Simulation summary

monoclinic AuAl (No. 11), 0.2 at.% excess Au, cell with β = 92° by RPBE + transition-state theory with r2SCAN vibrations (remark: the same calculation in r2SCAN missed its lab check on diffusion in compounds; a lower path may exist) => -d ln D/d(1/kBT) at 300 °C, D being the net-transport (not tracer) diffusivity of Au along b 0.54 eV, log10 D_Au (cm²/s) at 100 °C, ∥ b, net transport, not tracer -14.4, log10 D_Au (cm²/s) at 300 °C, ∥ b, net transport, not tracer -11.6, log10 D_Au (cm²/s) at 400 °C, ∥ b, net transport, not tracer -11.0